Calculated properties

Co$_2$PtNi$_3$ in P3m1, -2.4% isotropic strain within the (0001) plane; DFT-PBEsol; density of states within about 0.2 eV of the Fermi level: 1.171 states/eV per atom; spin polarisation near the Fermi level: -70.85 %; largest spin moment on one atom: 1.730 μB; orbital moment of the most magnetic element: 0.073 μB; energy relative to the unstrained cell: 22.82 meV/atom; mean in-plane stress, positive in tension: -13.82 GPa
Sb$_4$Te$_3$ in R$\bar{3}$m, -3% [11$\bar{2}$0] uniaxial strain; LDA+SOC (remark: doubtful: it relaxed to a cell whose proportions differ from the given one's by over 8%); energy relative to the unstrained cell: 4.147 meV/atom; uniaxial stress, positive in tension: -1.457 GPa